Calculated properties

At the hybrid DFT (HSE06) level, interstitial Mg in Ge4Se3S (P-1) (an ordered alloy, with the pure elements as reservoirs) (remark: a lower state may be missing; the guest may have taken a host atom's site; not checked against measurements) shows a formation energy with Fermi level at valence band top (charge 0) of 0.18 eV.